Calculated properties

Crystal	Space group	Method	Density [g/cm³]	Mean distance to the nearest neighbour [Å]	Lattice constant a [Å]	Lattice constant c [Å]	Mean distance from the Sn site to its 6 nearest neighbours [Å]
La2O6PbSn	R-3, No. 148	PBEsol	7.315	2.180	6.153	14.54	2.086